Calculated properties

Ir₂BaB₂ (space group I4/mmm) by r²SCAN => density 10.15 g/cm³, energy above competing phases -46 meV/atom, cohesive energy 6.34 eV/atom, states at Fermi level 0.23 per eV per atom